Calculated properties

[r2SCAN+D3(BJ)] CuS₂Cl (C222₁): volume per atom = 22.1 Å³/atom
[r2SCAN] Al₂GaAs₂Sb (Cm): electron effective mass m* = 0.19 m_e
[r2SCAN+SOC] InV₂ (I4/mmm): volume per atom = 15.9 Å³/atom
[r2SCAN] ordered W₀.₅Mo₀.₅Pt (I4/mmm), on the lattice of WMoRh2: average nearest-neighbor distance ⟨dNN⟩ = 2.732 Å, ⟨d⟩ from the Pt site to its 12 NNs = 2.741 Å
[r2SCAN+D3(BJ)-ATM] Al₂GaAgIr₂Ti₃ (Amm2): volume per atom = 15.3 Å³/atom
[PBEsol] SrCa5Ge2O2 (I4/mmm) (remark: doubtful: the cell and its end members may not have kept one structure): formation energy referenced to the Pm3̄m phases of Ca₃GeO and Sr₃GeO = 13.37 meV/atom
[PBEsol] Sn₂ZrY₃ (P4̄m2): formation energy = -0.64 eV/atom
[r2SCAN+D3(BJ)] rhombohedral ZnIn2S4 (R3m), +0.5% biaxial strain in the (0001) plane: calculated E_gap = 0.59 eV; vs observed: unstrained ZnIn2S4 (R3m): band gap 2.86 eV (300 K, direct, allowed, optical)
[PBEsol] CsRbOsO2F4 (Cm): VRH shear modulus G = 10.40 GPa, polycrystalline Young's modulus (Hill) = 26.89 GPa, ω_max(Γ) of the simulation cell = 930.0 cm⁻¹, formation energy referenced to the C2/m phases of Rb₂OsO₂F₄ and Cs₂OsO₂F₄ = 4.813 meV/atom, Poisson's ratio (Hill) = 0.292, longitudinal sound speed in the polycrystalline material = 2.561 km s⁻¹
[PET-OMAD-S (machine-learned potential)] Mo₂TiSi₂C₅ (R3m), +1% biaxial strain in the (0001) plane (remark: without LO-TO splitting): top zone-centre optical mode = 782 cm⁻¹
[HSE06] Sc2N (R-3m) (remark: doubtful: it includes the strain energy of another functional's geometry): formation energy = -1.35 eV/atom
[PET-OMAD-S+D3(BJ) (machine-learned potential)] Al₂SSe₂ (Cc): VRH shear modulus G = 24.99 GPa, polycrystalline Young's modulus (Hill) = 61.91 GPa, Poisson's ratio (Hill) = 0.238, longitudinal sound speed in the polycrystalline material = 4.479 km s⁻¹, polycrystalline transverse sound velocity = 2.625 km s⁻¹, Debye characteristic temperature from elastic data = 307.7 K
[PBEsol] PdPt₃ (I4/mmm) (remark: without LO-TO splitting): top zone-centre optical mode = 209 cm⁻¹
[HSE03] Zr3In (P63/mmc) (remark: without LO-TO splitting): top zone-centre optical mode = 205 cm⁻¹
[LDA] BeCd4Te5 (I-4) (remark: doubtful: it includes the strain energy of another functional's geometry): formation energy = -0.33 eV/atom
[r2SCAN] AgYOTe (R3̄m): formation energy = -1.91 eV/atom
[PBEsol] Na2PbSnCl6 (R3), -3% uniaxial strain along [0001], other dimensions held (remark: without LO-TO splitting): top zone-centre optical mode = 229 cm⁻¹
[r2SCAN] Ag₂BaSiS₂Te₂ (C2): volume per atom = 27.7 Å³/atom
[HSE06] Sc₂BN₃ (C2/m): formation energy = -1.05 eV/atom
[HSE06] ordered Sc₀.₅In₀.₅N (Cm): volume per atom = 14.8 Å³/atom
[PBEsol] MgCa₂N₆C₆O₆ (R3̄): volume per atom = 10.0 Å³/atom
[HSE06] ordered PbZr₀.₅Ti₀.₅O₃ (Cm), -4.5% biaxial strain in the (010) plane, other dimensions held: lowest optical phonon frequency at Γ (imaginary shown as negative) = 35.67 cm⁻¹
[HISS] Mg₃LiRbO₄ (Cm): lowest optical phonon frequency at Γ (imaginary shown as negative) = 102.6 cm⁻¹
[DSH] AlSCl (R3m): calculated lowest direct band-gap energy E_dir = 6.410 eV